First-principles data

reaction Mo((CH3)3CN)2Cl2* → Mo(CH3C(CH2)(CH3)N)((CH3)3CN)Cl2* + H* on Mo(110) precovered with 3.4 C2H5 per nm², supercell area of 1.75 nm²; harmonic transition-state theory on r2SCAN+rVV10//rev-vdW-DF2 (remark: the same calculation in rev-vdW-DF2 missed its lab check on clean surfaces' barriers; it may split as it lands; may be too fast, as any rise to the separated fragments isn't counted); base-10 logarithm of the forward reaction rate constant in s⁻¹ at 200 °C: 8.4; base-10 logarithm of the forward reaction rate constant in s⁻¹ at 300 °C: 9.1; base-10 logarithm of the forward reaction rate constant in s⁻¹ at 400 °C: 9.6
short-circuited W(110)/Pca2_1-HfO2(001)/W(110) heterostructure, 8 cation planes thick, bcc W strained to fit the film, abrupt single-domain model, polarization counted from cubic fluorite, with 1/2 O added and 1/2 H added for each outermost cation at its top interface, polarized toward the top interface, at the interface that the polarization points toward; r2SCAN+rVV10 (remark: not checked against measurements); height of the first electrode layer above the film's outermost cations: 2.71 Å; corrugation of the electrode plane nearest the film: 0.44 Å; net charge of the nearer electrode half by Bader partitioning, normalised to interface area: 4.89 e/nm²; mean H Bader charge (outermost H sites of the film): -0.49 e; mean O Bader charge (outermost O sites of the film): -1.24 e; Δz_max of the film's H beyond its outermost cations: 1.94 Å
amorphous In-Zn mixed oxide with a molar In-to-Zn ratio of 1:2, Zn atom (with a share of the trapped electrons; neighbours O at 2.01, 2.04 and 2.04 Å; nearest metal Zn at 2.45 Å; 1.74 Å from the defect) at an O vacancy holding one H (charge -1; as H on metal; the missing O was bonded to 4 Zn; nearest metals Zn at 1.7 Å, Zn at 1.7 Å, Zn at 1.9 Å, Zn at 2.3 Å and Zn at 3.2 Å); r2SCAN ΔSCF (remark: not checked against measurements; a learned potential made the glass; it may ionize in a larger cell; metals trap two of the electrons, and in HSE06 such forms are almost never as stable as charge +1; without the cell's charged background, about 0.2 eV higher per unit of positive charge); ΔE_B(Zn 2p) with respect to the pristine-film Zn average: -0.04 eV
splitting of CH2NCHCH* into CHCHN* and CH2* on the Ni2Al3(10-11) surface with aluminum as the outermost layer; harmonic transition-state theory on r2SCAN+rVV10//rev-vdW-DF2 (remark: the same calculation in rev-vdW-DF2 missed its lab check on barriers); base-10 logarithm of the forward reaction rate constant in s⁻¹ at 200 °C: 2.7; base-10 logarithm of the forward reaction rate constant in s⁻¹ at 300 °C: 4.6; base-10 logarithm of the forward reaction rate constant in s⁻¹ at 400 °C: 6.0; log10 k_b (s⁻¹ per site, unit coverages) at 300 °C: -5.1
orthorhombic Hf0.5Zr0.5O2(100) on amorphous Al2O3, Hf atom (bonded to 6 O at 2.07 to 2.32 Å; 2.1 Å from the defect's centre; 1.1 Å into the orthorhombic Hf0.5Zr0.5O2 from the interface) at an O vacancy (charge 0; at the interface) in a stack; r2SCAN ΔSCF on HSE06 geometries (remark: atoms' shifts narrowly missed their lab check; one small model of the interface; the alloy is an ordered stand-in; the frozen core made Hf's shifts 21% too large in test molecules); Hf 4f BE shift with respect to the mean line of pristine o-Hf0.5Zr0.5O2: -0.72 eV
bimolecular gas-phase insertion step SiF2 + SnCl2 → Sn(SiClF2)Cl; ωB97X-D3(BJ); Sn–Cl distance in the product (broken bond): 3.71 Å; BO_Mayer(Sn–Cl) of the broken bond in the product: 0.06; length of the newly formed Sn–Si bond in the product: 2.62 Å; Mayer bond order between the newly bonded Sn and Si atoms in the product: 0.93; length of the newly formed Si–Cl bond in the product: 2.05 Å; Mayer bond order between the newly bonded Si and Cl atoms in the product: 1.16
the gas-phase abstraction Si(OCH3)4 + OH → Si(OCH2)(OCH3)3 + H2O; transition-state theory with Eckart tunneling on ωB97M-V//ωB97X-D3(BJ) (remark: overstated, as the saddle lies below the reactants); common logarithm of the limiting high-pressure reaction probability per collision at 100 °C: -2.1; common logarithm of the limiting high-pressure reaction probability per collision at 200 °C: -2.4; common logarithm of the limiting high-pressure reaction probability per collision at 300 °C: -2.6; common logarithm of the limiting high-pressure reaction probability per collision at 400 °C: -2.7
β-Si3N4, tantalum interstitial defect, total spin moment of 2 μB in the +1 charge state and 1 μB in the 0 charge state; r2SCAN (remark: such values missed their lab check); emission FWHM at 0 K for electron capture in charge state +1: 0.50 eV; luminescence band width at 0 K for capture of a hole by the defect with charge 0: 0.54 eV
In_5 cluster on a 1T-PtSe2 monolayer, most stable configuration found, no reaction with the surface; PBEsol (remark: the same calculation in r2SCAN+rVV10 missed its lab check); binding energy per atom relative to isolated adatoms (positive = bound): 0.18 eV; reaction energy for cluster(N) → cluster(N−1) + isolated adatom, all adsorbed: 0.27 eV; binding energy per atom relative to free atoms (positive = bound): 2.07 eV; energy to split into supported clusters of 3 and 2 atoms: 0.57 eV
Ni(CO)4* dissociation to Ni(CO)3* and CO* on the Si-terminated NiSi2(111) surface at a precoverage of 5.2 H nm⁻², supercell area of 1.15 nm²; harmonic transition-state theory on rev-vdW-DF2 (remark: this method missed its lab check on clean surfaces' barriers; any barrier to entering the layer is left out; may be too fast, as any rise to the separated fragments isn't counted); log10 of the unblocked reaction probability per gas-surface encounter at 300 °C (no blocking by the layer): -4.6
Hf1 O2 [#29], defect pair of a fluorine substitutional on oxygen and a fluorine substitutional on oxygen, charge -1, spin 1/2, on the O site with 3 Hf at a mean 2.10 Å and the O site with 4 Hf at a mean 2.18 Å, about C1 symmetry, nucleus: Hf with 6 O at 2.13 to 2.23 Å and 1 F at 2.30 Å, 3.31 Å from the atom with the most spin; DD-PBE0 on HSE06 geometries (remark: this charge is never the stable one; the electron may be partly the host's own); Voronoi spin population of the atom: 0.065 electrons
dissociation of adsorbed SiCl2N(CH3)2 to adsorbed N(CH3)2 and SiCl2 on Si-terminated HfSi(210) (lattice constants b < c < a); RPBE//rev-vdW-DF2; E_a from the adsorbed reactant: 0.58 eV
surface reaction Rh(CH2CHCH2)(CO)2* → Rh(CH2CHCH)(CO)2* + H* over MnP-structured RhSi(011), Si-terminated, axes b < a < c, with a preadsorbed Cl density of 7.6 per nm², supercell area of 1.58 nm²; harmonic transition-state theory on r2SCAN+rVV10//rev-vdW-DF2 (remark: the same calculation in rev-vdW-DF2 missed its lab check on clean surfaces' barriers; the layer rearranges into a higher form than its reference, and a lower one may exist; the barrier may be too low, as DFT didn't follow the whole path; may be too fast, as any rise to the separated fragments isn't counted); base-10 logarithm of the forward reaction rate constant in s⁻¹ at 200 °C: 4.3; base-10 logarithm of the forward reaction rate constant in s⁻¹ at 300 °C: 6.0; base-10 logarithm of the forward reaction rate constant in s⁻¹ at 400 °C: 7.2; log10 of the unblocked reaction probability per gas-surface encounter at 300 °C (no blocking by the layer): -2.5
otherwise H-saturated Si(110) surface, band of the bend of GeH bonded to three Si (2 modes per cell) at the reacting site before the step Cl* + H* → HCl(g) (at two top atoms that face each other across a trough (Ge-Cl and Ge-H)), 1.3 nm² surface cell; PBEsol (remark: not checked against measurements); surface-normal component of the infrared intensity per cell: 0.9 km/mol
amorphous In-Ga-Zn-O (In:Ga:Zn = 10:1:1), O atom (bonded to 3 In; 3.61 Å from the defect) at an O vacancy (charge 0; the missing O was bonded to 3 In; nearest metals In at 2.1 Å, In at 2.2 Å, In at 2.8 Å, In at 3.6 Å and In at 3.6 Å); LAK on r2SCAN geometries (remark: such values missed their lab check; a learned potential made the glass; it may ionize in a larger cell; includes a lasting rearrangement of the glass); NQCC C_Q for ¹⁷O: 4.66 MHz
Ti [#194], Mn substituting for Ti at the unstable stacking fault for 1/3[-12-10] slip on (10-10); PBEsol on r2SCAN geometries (remark: not checked against measurements; this method finds another magnetic state); E_seg at the site nearest the fault plane, negative for binding: 0.083 eV; segregation energy at the lowest-energy site near the fault (negative = bound): -0.116 eV